DFT results

## Sc10Zr5Ru10Ag9Al (space group I4, No. 79)
r2SCAN results
calculated band gap: 0.00 eV

## Ca7BeV4O12 (space group P3m1, No. 156)
HSE06 results
calculated band gap: 2.65 eV

## SrTh2BiSb2 (space group P-3m1, No. 164)
r2SCAN+rVV10 results
calculated band gap: 0.00 eV

## chalcopyrite BeGeP2
HSE06 results
calculated band gap: 1.61 eV